{"compound": "PdCN2", "space_group": "Cmcm", "system": "on the lattice of NiCN2", "method": "HSE06 hybrid DFT", "remark": "doubtful: a missing or small moment may come from starting with too little spin, or none", "average DOS within approximately ±0.4 eV of the Fermi level [states/eV per atom]": 0.203}
{"compound": "Al2In2PAsSb2", "space_group": "Amm2", "method": "r2SCAN meta-GGA", "E_form [eV/atom]": -0.33}
{"compound": "Fe2CoB2", "space_group": "P4/mbm", "method": "DFT-LDA", "remark": "doubtful: it relaxed to a cell whose proportions differ from the given one's by over 8%", "average volume per atom [Å^3/atom]": 7.8}
{"compound": "RhC4N2H4Br2", "space_group": "Cmmm", "method": "HSE06 hybrid DFT", "net spin moment [μB per atom]": 0.08}
{"compound": "C4H3F2N", "space_group": "Pbca", "method": "vdW-DF3-opt1", "me* [m₀]": 0.66}
{"compound": "Be2Zn3SSe4", "space_group": "R3m", "method": "HSE06 hybrid DFT", "D_calc [g/cm³]": 4.654, "mean distance to the closest neighbouring atom [Å]": 2.301, "lattice parameter along the a axis [Å]": 3.832, "c [Å]": 47.31, "average distance from the Be site to its 4 nearest neighbors [Å]": 2.279}
{"compound": "zinc iodide", "system": "2D form", "method": "HSE06@PBE", "electron affinity (EA) [eV]": 3.70}
{"compound": "Ru2NiCu5", "space_group": "C2/m", "method": "r2SCAN meta-GGA", "lattice parameter along the a axis [Å]": 5.445, "cell length b [Å]": 8.563, "c [Å]": 4.885, "D_calc [g/cm³]": 9.903, "mean distance to the closest neighbouring atom [Å]": 2.443, "angle β between the conventional lattice vectors a and c [degrees]": 121.6}
{"compound": "LiZn2AlO4", "space_group": "I-42m", "method": "DFT (PBEsol)", "reciprocal of the direction-averaged inverse hole effective mass [m₀]": 0.963, "arithmetic mean of the Voigt and Reuss shear moduli [GPa]": 47.12, "aggregate Young's modulus Y (VRH) [GPa]": 125.2, "elastic tensor component C11 [GPa]": 152.4, "elastic tensor component C12 [GPa]": 97.93}
{"compound": "scheelite-type yttrium orthovanadate", "system": "ε_biax = +2.4% in the (100) plane, all other strains zero", "method": "RS-DDH", "calculated bandgap energy [eV]": 4.82, "lab value": "unstrained YVO4 (I41/amd): band gap = 3.8 eV"}
{"compound": "In5Ga2N7", "space_group": "R3m", "method": "DFT (PBEsol)", "elastic tensor component C44 [GPa]": 49.80, "Hill-averaged Poisson ratio": 0.321, "empirically predicted hardness HV [GPa]": 8.897, "longitudinal sound velocity vl (polycrystalline) [km s⁻¹]": 5.761, "transverse sound velocity vt of the polycrystalline aggregate [km s⁻¹]": 2.960, "elastic-constant Debye temperature TD [K]": 406.5}
{"compound": "Ta2Nb2VN5", "space_group": "P-6m2", "method": "SCAN", "calculated bandgap energy [eV]": 0.00}
{"compound": "CdSn2O2Br2", "space_group": "C2/m", "method": "r2SCAN+rVV10", "lattice parameter along the a axis [Å]": 12.60, "cell length b [Å]": 3.735, "c [Å]": 8.280, "D_calc [g/cm³]": 5.708, "mean distance to the closest neighbouring atom [Å]": 2.352, "angle β between the conventional lattice vectors a and c [degrees]": 126.0}
{"compound": "Pt2NiAl3", "space_group": "Fmmm", "method": "DFT (PBEsol)", "average volume per atom [Å^3/atom]": 16.4}
{"compound": "Pt5PdS12", "space_group": "C2/m", "method": "HSE06+D3(BJ)", "calculated bandgap energy [eV]": 1.26}
{"compound": "V2MoO8", "space_group": "Cmm2", "method": "HSE06 hybrid DFT", "calculated lowest direct band-gap energy E_dir [eV]": 2.557, "reciprocal of the direction-averaged inverse hole effective mass [m₀]": 1.814, "median photon energy hν for optical transitions [eV]": 6.001}